Computed values

Crystal, Symmetry, System, Functional, Remark, Result, experiment
MoRh2Cu, "I4/mmm, #139", -, PBEsol, doubtful: it relaxed to a cell whose proportions differ from the given one's by over 8%, B_0 271 GPa, -
Ti4Nb2Mo(0 0 1) surface, "P-1, #2", 12.1-Å-thick slab, r²SCAN, -, nearest-neighbor distance averaged over all atoms 2.636 Å; vertical distance between the film's topmost and bottommost nuclei 10.79 Å; minimum atomic pair distance r_min 2.557 Å, -
ZnTe(10-10) surface, "P63mc, #186", 3.7-Å-thick slab, HSE06@PBE, -, E_vac − E_CBM 3.2 eV, ZnTe (F-43m): electron affinity 3.5 eV (approximate value)
WTi2O6(10-10) surface, "P-31m, #162", 12.9-Å-thick slab, HSE06, -, E_vac − E_F 3.1 eV, -
MgNi3, "P-4m2, #115", "neutral nickel vacancy (V_{Ni}) (12-fold site), Mg-rich limit, 24-atom supercell", r²SCAN, -, E_f 1.2 eV, -
Co2Pd2Ni5, "C2/m, #12", -, r²SCAN, -, lowest optical-branch frequency at the BZ center (negative for an imaginary mode) 143.6 cm⁻¹, -
Mg8Pd2Ag4SnSi, C2/m, -, PET-OMAD-S (machine-learned potential), -, transverse sound velocity v_t of the polycrystalline aggregate 1.852 km/s; Θ_D (elastic) 238.8 K, -
InBPAs, Pmm2, "neutral B vacancy, 32-atom cell, from the pure elements", HSE06, doubtful: it includes the strain energy of another functional's geometry, E_f 0.5 eV, -
ordered Mg2Si0.25Sn0.75, "Pm-3m, #221", "indium dopant on a tin site (In_{Sn}), 1 of 6 replaced", r²SCAN, -, a 6.659 Å; average nearest-neighbor distance at the 8-coordinate dopant site 2.875 Å; change in average atomic volume 0.148 %, -
FrYO2(11-20) surface, "P63/mmc, #194", 3.5-Å-thick slab, HISS, -, computed smallest valence-to-conduction band gap at the same k-point 4.231 eV, -
Zr2PdGa(1 1 0) surface, "P4/mmm, #123", 8.5-Å-thick slab, PBEsol, -, average DOS within approximately ±0.2 eV of the Fermi level 1.061 states/eV per atom, -
BaIr, "P63/mmc, #194", "neutral iridium vacancy (V_{Ir}) (site 2 of 2), supercell size: 32 atoms", r2SCAN+SOC, -, average DOS within approximately ±0.4 eV of the Fermi level 1.084 states/eV per atom, -
C40 WSi2, -, "antimony dopant on a silicon site (Sb_{Si}), 1 of 18 replaced", PBEsol, -, computed energy separation between the highest filled and lowest empty states 0.000 eV, -
ZrSiO4, "I41/amd, #141", "silver dopant on a zirconium site (Ag_{Zr}), 1 of 6 replaced", HSE06, doubtful: it includes the strain energy of another functional's geometry, ΔE_sub 16.5 eV, -
Nb2Co3Al, "P63/mmc, #194", -, HSE06, -, average DOS within approximately ±0.4 eV of the Fermi level 0.837 states/eV per atom, -
Mn5Si3-type Y5Si3, -, "cobalt dopant on a silicon site (Co_{Si}), 1 of 12 replaced", PBEsol, -, average DOS within approximately ±0.4 eV of the Fermi level 0.748 states/eV per atom, -
NiCu2(0001) surface, "P-3m1, #164", 12.2-Å-thick slab, PBEsol+DMFT, -, largest paramagnetic-state d-shell local moment at long times 0.220 μ_B; highest instantaneous on-site magnetic moment of the d electrons 0.990 μ_B; QP mass enhancement 1.759, -
GaGeSe, "R-3m, #166", "two-dimensional structure, 1L", LDA, -, cleaving energy 0.2 J/m2, -
Li2O, -, "(311) surface slab, ~14 Å thick, outermost Li replaced by Na", HSE06, -, computed energy gap 2.4 eV, -
rhombohedral BiAlO3, "R3c, #161", "titanium dopant on a bismuth site (Ti_{Bi}), 1 of 8 replaced", r²SCAN, -, net spin magnetization integrated over the cell 1 μ_B; largest single-site spin moment (m_max) 0.765 μ_B, -
CaZnO2(0 0 1) surface, "Pnma, #62", 5.3-Å-thick slab, TM, -, E_vac − E_CBM 3.2 eV, -
In3AsS3(0 1 0) surface, "Cm, #8", 10.1-Å-thick slab, HSE06, -, nearest-neighbor distance averaged over all atoms 2.441 Å; vertical distance between the film's topmost and bottommost nuclei 10.30 Å; minimum atomic pair distance r_min 2.368 Å, -
CaY6Se8, "Fm-3m, #225", -, PBEsol, -, isotropic Poisson ratio (VRH) 0.254, -
In2BP3, "I-4m2, #119", -, MACE-MPA-0 (machine-learned potential), -, lowest optical-branch frequency at the BZ center (negative for an imaginary mode) 54.03 cm⁻¹, -